First-principles data

1. m-ZrO2, As substitutional on O (AsO), charge +2, spin 1/2, on the O site with 3 Zr at a mean 2.09 Å, about C1 symmetry, nucleus: Zr with 6 O at 2.03 to 2.34 Å and 1 As at 2.86 Å, 2.86 Å from the atom with the most spin: DD-PBE0 on HSE06 geometries (remark: this charge is never the stable one; the isotropic part lacks core polarization) axial ⁹¹Zr hyperfine coupling b (A∥ = a + 2b) -10.2 MHz
2. HfZrO4 [Pc], Si on Hf's site, polar orthorhombic phase, Hf and Zr in alternate (001) planes, charge +1, spin 1/2, about C1 symmetry, nucleus: Zr with 7 O at 2.10 to 2.22 Å, 2.14 Å from the atom with the most spin: r2SCAN on HSE06 geometries (remark: the isotropic part lacks core polarization; in a test radical the isotropic part was over 25% off the all-electron value) axial ⁹¹Zr hyperfine coupling b (A∥ = a + 2b) 0.49 MHz